Simulation summary

Formula, Symmetry, Functional, Remark, Heat of formation [eV atom⁻¹]
AgAuZnGeTe₄, "I4̄, tetragonal", DFT (LDA), -, -0.1
AgInSn₂, "Pmm2, orthorhombic", optB88-vdW, doubtful: it includes the strain energy of another functional's geometry, 0.1
Mn₆SSe₂Te₃, "Pm, monoclinic", DFT-PBEsol, not the ground state, 0.0
Rb₅AuO₂Te, "P4/mmm, tetragonal", DFT-PBEsol, -, -1.0
ScPtCuIn, F-43m, optB88-vdW, -, -0.7
LaWN₂, "P4/mmm, tetragonal", PET-OMat-S (machine-learned potential), -, -1.1
Sb4Se3, R-3m, DFT (r2SCAN), doubtful: it includes the strain energy of another functional's geometry, -0.2
In₂SeI₄, "I4/mmm, tetragonal", hybrid DFT (HSE06), -, -0.3
TaNb₂MoP₄, "Pmm2, orthorhombic", AM05, -, -1.0
Mg₃Sn₂Se₅, "R3̄m, rhombohedral", DFT-PBEsol, -, -0.9
La₄N₂S₂Se, "C2/m, monoclinic", DFT (r2SCAN), -, -2.2
Cs₄KCuO₂Se, "P4/mmm, tetragonal", MS0, doubtful: it includes the strain energy of another functional's geometry, -1.1